First-principles data

3C-SiC in F-43m, Cr on C's site, charge +2, 2 unpaired electrons, Cr relaxed off the site, like an interstitial beside a vacancy, no free-carrier scattering, 1e20 defects/cm³
functional: PBEsol (partly with r2SCAN force constants) + T-matrix and Boltzmann transport
remark: the same calculation in r2SCAN missed its lab check on dopants that give free carriers; the defect's scattering is probably a little low; leaves out scattering by the defect's spin or reorientation; may not be converged in the phonon mesh; from a small supercell, whose images affect the defect strongly; the force constants are rough; sensitive to a small gap between the defect's levels
lattice thermal conductivity κ_L at 200 K: 161 W/mK
lattice thermal conductivity κ_L at 400 K: 105 W/mK
lattice thermal conductivity κ_L at 600 K: 80.9 W/mK

BH2OC(CH3)(CHC(CH3)(O))(ads) → BHOC(CH3)(CHC(CH3)(O))(ads) + H(ads) on Ir(100)
functional: rev-vdW-DF2
remark: not checked against measurements; a bond is so stretched that an adsorbate may be little more than its pieces; a lower, chelated state may have been missed
reaction energy E_rxn, non-interacting separate adsorbates: -0.57 eV

a-HfAl2O5, one H2 molecule, at one cell's lowest site, centred 2.39 Å from the nearest atom of the undisturbed glass, closest contact H to O 2.16 Å, at rest
functional: r2SCAN+rVV10
remark: a learned potential made the glass; for the intact gas, which may also react with the glass
QTAIM charge of the molecule: -0.01 e
molecular bond distance d_mol: 0.748 angstrom
maximum displacement magnitude among the glass matrix atoms: 0.12 angstrom
glass deformation energy E_def: 0.05 eV

cubic Y2O3 in Ia-3, Hf on Y's site next to a vacancy of O, charge 0, spin 1/2, on the Y site with 6 O at a mean 2.28 Å, about C1 symmetry, nucleus: Hf with 5 O at 2.06 to 2.23 Å, part of the defect, 4.1 Å from the atom with the most spin
functional: hybrid DFT (HSE06)
remark: hardly checked against measurements for such a metal; the isotropic part lacks core polarization
A_iso(¹⁷⁷Hf): 52.3 MHz
¹⁷⁷Hf anisotropic hyperfine parameter b (A∥ = a + 2b): 1.88 MHz

amorphous gallium-zinc oxide (1:5 Ga:Zn), Zn atom (bonded to 4 O; 2.75 Å from the defect) at interstitial H (charge +1; as a hydroxyl; nearest metals Zn at 2.3 Å, Zn at 2.5 Å, Zn at 2.5 Å, Zn at 2.6 Å and Zn at 2.7 Å)
functional: DFT (r2SCAN)
remark: not checked against measurements; a learned potential made the glass; without the cell's charged background, about 0.2 eV higher per unit of positive charge; with the core hole its sign may differ
initial-state Zn 1s core-level shift (CLS) from the mean Zn binding energy in the defect-free film: 0.04 eV
ΔE_B(Zn 1s, initial state) with respect to the same site in the defect-free cell: 0.07 eV

atomic H adsorbed on Al-terminated RuAl(100) precovered with 13.0 H per nm², 1.07 nm² cell
functional: rev-vdW-DF2
remark: this method missed its lab check on clean surfaces
formation energy w.r.t. H2 gas: -0.31 eV
change in adsorbate binding energy from the clean surface (positive = weakened, negative = strengthened): -0.12 eV

Ni3Si in Pm-3m, Be_i
functional: optB86b-vdW on r2SCAN geometries
remark: not checked against measurements
heat of solution of Be from bulk beryllium: 2.05 eV

amorphous Ga2O3, reaction Ga-O + NH3 → Ga-NH2 + H-O of one molecule with one Ga-O bond, at one 2.01 Å bond picked as typical, with the attacked Ga bonded to 6 O, and the leaving O to 3 Ga at angles of 112° and 136° to the bond
functional: r2SCAN+rVV10
remark: a learned potential made the glass; a higher saddle may lie on the way
calculated E_g (Γ point, TS): 2.38 eV

TaP in I41md, freestanding 1.14-nm-thick (001)-oriented thin film, 8 atomic layers, unlike faces with the top one Ta-terminated, with 9 O atoms/nm² adsorbed in an ordered layer on the top face
functional: RPBE on rescaled r2SCAN geometries
remark: this method missed its lab check on elements' work functions
work function Φ averaged over both faces: 5.22 eV

(Zn, Sn)-codoped w-GaN with Zn on 8.33% and Sn on 8.33% of cation sites, stress-free, one quasi-random Ga40Zn4Sn4N48 cell, lowest unconstrained path found for polarization reversal in 48 formula units
functional: DFT (PBEsol)
remark: not checked against measurements
energy barrier to polarisation reversal, ΔE_b: 107.5 meV per formula unit

Pca2_1 Hf0.5Zr0.5O2(111) ferroelectric capacitor with Ir(111) electrodes under short-circuit boundary conditions, 6 cation planes thick, ordered alloy, fcc Ir strained to fit the film, abrupt single-domain model, polarization counted from cubic fluorite, polarized from bottom to top, with one O vacancy in the outermost layer at the bottom interface, one per 45 Å², neutral cell, planes counted from the interface that the polarization points away from
functional: r2SCAN+rVV10
remark: not checked against measurements
out-of-plane component of the cation–anion relative polar displacement for cation layer 1: 0.10 angstrom
out-of-plane component of the cation–anion relative polar displacement for cation layer 2: 0.17 angstrom
out-of-plane component of the cation–anion relative polar displacement for cation layer 3: 0.18 angstrom
out-of-plane component of the cation–anion relative polar displacement for cation layer 4: 0.18 angstrom
out-of-plane component of the cation–anion relative polar displacement for cation layer 5: 0.18 angstrom
out-of-plane component of the cation–anion relative polar displacement for cation layer 6: 0.24 angstrom

gas-phase reaction (MeCp)PtMe3 + PH3 → Pt(CH3)3(PH2) + MeCpH, MeCpH: 1-methylcyclopentadiene
functional: transition-state theory with Eckart tunneling on ωB97M-V//ωB97X-D3(BJ)
remark: this method missed its lab check on rates
log10 of the per-collision reaction probability at 100 °C in the high-pressure limit: -19.2
log10 of the per-collision reaction probability at 200 °C in the high-pressure limit: -16.1
log10 of the per-collision reaction probability at 300 °C in the high-pressure limit: -14.1
log10 of the per-collision reaction probability at 400 °C in the high-pressure limit: -12.6

hydroxylated wurtzite ZnO(0001), with 5.6 bridging OH per nm², surface O atom (bonded to Zn, and to B of the adsorbate; accepting an H bond from O; 0.5 Å above the adsorbate-free surface's top heavy atom) beside intact adsorbed BCl3, coverage 0.92 per nm²
functional: r2SCAN+rVV10
remark: the slab has an unscreened polarization field; at best metastable, as a reacted form is lower; a bond of the surface opens
oxygen–zinc bond length: 1.97 angstrom
O–B(ads) bond length: 1.35 angstrom
H-bond distance as acceptor, measured to the H on the donor O: 1.43 angstrom

amorphous indium-gallium oxide (1:5 In:Ga), O atom (bonded to 1 In and 2 Ga; 2.38 Å from the defect) at an O vacancy with one H 2.9 Å away (charge -1; as H on metal; the missing O was bonded to 4 Ga; the metals nearest to the vacant site are Ga at 1.4 Å, Ga at 1.5 Å, Ga at 2.4 Å, Ga at 3.5 Å and Ga at 3.8 Å)
functional: DFT (r2SCAN)
remark: such values missed their lab check; a learned potential made the glass; metals trap two of the electrons, and in HSE06 such forms are almost never as stable as charge +1
nuclear quadrupole coupling constant C_Q of ¹⁷O: 4.89 MHz
electric-field-gradient (EFG) asymmetry η: 0.72

W2C in P-31m, Cd_C, the lowest of the inequivalent sites
functional: DFT (r2SCAN)
remark: not checked against measurements
solution energy of Cd relative to bulk Cd and diamond: 7.17 eV

the reaction Al(Me-amd)(C2H5)2* → Al(C2H5)2* + Me-amd* on Al-terminated NiAl(100), Me-amd: N,N'-dimethylacetamidinate
functional: harmonic transition-state theory on optB88-vdW//rev-vdW-DF2
remark: the same calculation in rev-vdW-DF2 missed its lab check on barriers; a bond is so stretched that an adsorbate may be little more than its pieces
log10 of the forward rate coefficient in s⁻¹ at 200 °C: 5.5
log10 of the forward rate coefficient in s⁻¹ at 300 °C: 6.9
log10 of the forward rate coefficient in s⁻¹ at 400 °C: 7.9

clean cation-polar (A) GaAs(111)-2×2 surface, reaction CCl4(g) → CCl3* + Cl* (dissociative adsorption; CCl3 goes to the As atom and Cl to the Ga atom) at two bonded surface atoms (bare Ga and bare As), 1.66 nm² cell
functional: transition-state theory on r2SCAN+rVV10
remark: this method missed its lab check on barriers
log10(rate/s⁻¹) per free site from the gas at 1 Torr, 400 °C: 2.4
log10(rate/s⁻¹) per free site from the gas at 1 Torr, 550 °C: 2.5
log10(rate/s⁻¹) per free site from the gas at 1 Torr, 700 °C: 2.6
log10 of the rate constant in s⁻¹ from the adsorbed state at 400 °C: 10.2
log10 of the rate constant in s⁻¹ from the adsorbed state at 550 °C: 10.7
log10 of the rate constant in s⁻¹ from the adsorbed state at 700 °C: 11.1

As segregant at the Σ3 (112)[1-10] STGB in bcc Mo, substituting on the most open Mo site, one solute atom per 0.73 nm²
functional: DFT (r2SCAN)
remark: this method missed its lab check
impurity segregation energy with respect to the substitutional position in bulk Mo (negative = attractive): -0.21 eV

BaZrO3 in Pm-3m, cubic perovskite structure, in tension along [111], other stresses relaxed
functional: DFT (r2SCAN)
remark: this method missed its lab check; in r2SCAN an instability sets in before the peak
ideal strength in tension (first peak of the true stress vs. strain curve): 55.7 GPa
ratio of theoretical strength to Young's modulus (σ_th/E): 0.242

gaseous InMe(NEt2), name: (diethylamido)(methyl)indium
functional: G0W0@ωB97X-D3(BJ)//ωB97X-D3(BJ)
remark: not checked against measurements
E_B of occupied level 19 (numbered from the HOMO, degenerate levels grouped): 23.7 eV
E_B of occupied level 20 (numbered from the HOMO, degenerate levels grouped): 23.9 eV
E_B of occupied level 21 (numbered from the HOMO, degenerate levels grouped): 24.2 eV
E_B of occupied level 22 (numbered from the HOMO, degenerate levels grouped): 26.9 eV

clean InP(110) slab, band of the antisymmetric deformation of CH3 bonded to Si (mixed with the antisymmetric deformation of CH3 bonded to N; 7 modes per cell) at the reacting site after the step SiMe3(NMe2) → SiMe3* + NMe2*, 1.5 nm² cell
functional: r2SCAN+rVV10
remark: the product may have lower forms
intensity-weighted mean harmonic frequency: 1434 cm-1
harmonic freq. (deuterated, H → D): 1034 cm-1

Al7ScN8 in Cm, Pt_i, an ordered alloy, with the pure elements as reservoirs
functional: hybrid DFT (HSE06)
remark: a lower state may be missing; not converged with the cell's size; a hybrid suits this metal reservoir poorly; not checked against measurements
ΔH_f (E_F = E_VBM + E_g/2): 4.96 eV
equilibrium charge state for a mid-gap Fermi level: 0.00 e
formation energy in the +1 charge state with the Fermi level at the valence band maximum: 3.58 eV
formation energy in the 0 charge state with the Fermi level at the valence band maximum: 4.96 eV
formation energy in the -2 charge state with the Fermi level at the valence band maximum: 15.01 eV

Zn-for-Ta substitution in amorphous Ru37Ta37N26, mean over sites
functional: PBEsol on r2SCAN geometries
remark: not checked against measurements; a learned potential made the glass; only 2 sites gave a value
E_sub with μ_Zn and μ_Ta set to the bulk elements: 1.91 eV

adsorbate-free Ta(110), surface Ta atom (bonded to H and 10 Ta, and to C and Si of the adsorbate; 0.2 Å above the adsorbate-free surface's top heavy atom) beside reacted SiHMe3 (split into C3H9Si (on Ta) and H (on Ta)), coverage 0.81 per nm²
functional: r2SCAN+rVV10
remark: other products may be lower
tantalum–hydrogen bond length: 2.17 angstrom
smallest bonded Ta–Ta distance: 2.82 angstrom
d_max(Ta–Ta): 3.35 angstrom
Ta–C(ads) bond length: 2.66 angstrom
Ta–Si(ads) bond length: 2.78 angstrom

a-GeSe, reaction Ge-Ge + HCl → Ge-Cl + H-Ge of one molecule with one Ge-Ge bond, at one 2.5 Å bond picked as typical, with the attacked Ge bonded to 3 Se and 1 Ge, and the leaving Ge to 4 Ge at angles of 82°, 107° and 112° to the bond
functional: PBE0-D3(BJ) on r2SCAN+rVV10 geometries
remark: the same calculation in r2SCAN+rVV10 missed its lab check on reaction energies; a learned potential made the glass
energy of the product minus that of the free molecule plus the empty glass: -0.02 eV

amorphous indium-gallium oxide (1:2 In:Ga), Ga atom (bonded to 4 O; 3.88 Å from the defect) at interstitial H (charge -1; as a hydroxyl; nearest metals Ga at 2.4 Å, Ga at 2.6 Å, In at 2.7 Å, Ga at 2.9 Å and In at 2.9 Å)
functional: LAK on r2SCAN geometries
remark: such values missed their lab check; a learned potential made the glass; metals trap two of the electrons, and in HSE06 such forms are almost never as stable as charge +1; includes a lasting rearrangement of the glass
⁷¹Ga C_Q: -16.4 MHz

an O vacancy holding one H in amorphous In2O3 (in cells of 150 atoms), 7 sampled sites that can trap electrons, Fermi level at the conduction band minimum
functional: DD-PBE0
remark: a learned potential made the glass; not checked against measurements
fraction of sites with thermodynamically stable charge state +1: 100 %

amorphous In-Ga-Zn-O (In:Ga:Zn = 1:4:1), O atom (bonded to 1 In, 2 Ga and 1 Zn; 2.73 Å from the defect) at an O vacancy (charge 0; the missing O was bonded to 1 In, 1 Ga and 1 Zn; nearest metals In at 2.3 Å, Zn at 2.3 Å, Ga at 2.6 Å, Ga at 2.6 Å and Zn at 3.2 Å)
functional: HSE06 on r2SCAN geometries
remark: such values missed their lab check; a learned potential made the glass; it may ionize in a larger cell; includes a lasting rearrangement of the glass
nuclear quadrupole coupling constant C_Q of ¹⁷O: -1.98 MHz

AlGa3P4 in P-43m, W_Al, an ordered alloy, with the pure elements as reservoirs
functional: r2SCAN with HSE06 band edges
remark: not checked against measurements
ΔH_f (E_F = E_VBM + E_g/2): 3.50 eV
equilibrium charge state for a mid-gap Fermi level: 1 e

CH2CHCHCH2 on Rh(100)
functional: rev-vdW-DF2
remark: this method missed its lab check on binding energies
adsorption free energy in the harmonic approximation at 200 °C and 10 Pa: -1.38 eV
adsorption free energy in the harmonic approximation at 300 °C and 10 Pa: -1.10 eV
adsorption free energy in the harmonic approximation at 400 °C and 10 Pa: -0.83 eV

adsorbate-free Cu(111), Si atom (bonded to 2 H and 2 N, and to 2 Cu of the surface) of intact adsorbed SiH2(NMe2)2, coverage 1.14 per nm²
functional: PBEsol ΔSCF on r2SCAN+rVV10 geometries
remark: its lab check passed, but had no case like this
Si 2p3/2 core-level binding energy relative to E_F (calibrated against one experimental peak): 100.75 eV

ZrHfO4 in Pc, C_O-C_O complex, polar orthorhombic phase, Hf and Zr in alternate (001) planes, charge +1, spin 1/2, on the O site with 2 Hf and 2 Zr at a mean 2.19 Å and the O site with 2 Hf and 2 Zr at a mean 2.19 Å, about C1 symmetry, nucleus: Zr with 6 O at 1.97 to 2.43 Å and 2 C at 2.28 to 2.32 Å, 2.28 Å from the atom with the most spin
functional: DD-PBE0 on HSE06 geometries
remark: hardly checked against measurements for such a metal; this charge is never the stable one; much of the isotropic part may be the PAW potential's error; the isotropic part is numerically unsure by about 3 MHz; the orbital term is left out, and may be large; the isotropic part lacks core polarization
isotropic hyperfine parameter a for zirconium-91: 26.1 MHz